{"formula": "α-quartz silicon(IV) oxide", "case": "P–O defect pair (P_Si–Oᵢ), charge +1", "xc": "r2SCAN", "Bader effective charge of an individual Si atom at a distance of 3.1 Å from the defect center [e]": 3.23, "Bader effective charge of an individual Si atom at a distance of 3.2 Å from the defect center [e]": 3.23, "⟨q_Bader⟩ over 2 O atoms at 3.3 Å from the defect centre [e]": -1.61, "Bader effective charge of an individual Si atom at a distance of 3.4 Å from the defect center [e]": 3.23, "⟨q_Bader⟩ over 2 O atoms at 3.6 Å from the defect centre [e]": -1.62, "Bader effective charge of an individual O atom at a distance of 3.9 Å from the defect center [e]": -1.61}